First-principles data

crystal  system  method  remark  isotropic hyperfine parameter A_iso of ¹⁴N [MHz]  dipolar hyperfine coupling T of ¹⁴N (A∥ = A_iso + 2T) [MHz]
aluminum nitride  defect pair of Al-site Sc and Al-site Ti, charge 0, spin 1/2, about Cs symmetry, nucleus: N with 2 Al at 1.85 Å, 1 Sc at 2.03 Å and 1 Ti at 2.03 Å, 2.03 Å from the atom with the most spin  r2SCAN on HSE06 geometries  in a test radical the isotropic part was over 25% off the all-electron value  -1.96  1.56